According to r2SCAN+D4, rhombohedral ordered Cd0.75Mg0.25S [R3m, #160] (remark: doubtful: it includes the strain energy of another functional's geometry) has an E_form of -1.04 eV atom⁻¹. According to HSE06, SrRhNiBiSb [P4/nmm] (1 + 1 superlattice) (remark: doubtful: it includes the strain energy of another functional's geometry) has an E_form of -0.64 eV atom⁻¹. At the LDA level, trigonal Ag2As2CaSr [P-3m1, #164] shows an E_form of -0.86 eV atom⁻¹. At the optB88-vdW level, trigonal K6OSe2 [P-3m1, #164] (remark: doubtful: it includes the strain energy of another functional's geometry) shows an E_form of -1.36 eV atom⁻¹. At the SevenNet-0 (machine-learned potential) level, Eu2Ir3Pt [R-3m] shows an E_form of -0.61 eV atom⁻¹. According to MS1, orthorhombic CoNiSi [Pnma, #62] (remark: doubtful: it includes the strain energy of another functional's geometry) has an E_form of -0.40 eV atom⁻¹. According to PBEsol, cubic Cu3Li [Pm-3m, #221] has an E_form of -0.01 eV atom⁻¹. According to r2SCAN+D3(BJ), monoclinic S2SeSnTeZr [Pm, #6] (2 + 2 superlattice) has an E_form of -0.96 eV atom⁻¹. According to HSE06, tetragonal AlCo2Cu2GaRu2 [P4mm, #99] (2 + 2 superlattice) (remark: doubtful: the cell isn't fully relaxed) has an E_form of -0.11 eV atom⁻¹. At the HSE06 level, Ti6SnGeN2 [Amm2] (1 + 1 superlattice) shows an E_form of -1.13 eV atom⁻¹. At the SevenNet-0 (machine-learned potential) level, rhombohedral AgCuGaRuSc4 [R-3m, #166] (2 + 2 superlattice) shows an E_form of -0.50 eV atom⁻¹. According to PBEsol, MnRh5 [Cmmm] has an E_form of -0.07 eV atom⁻¹.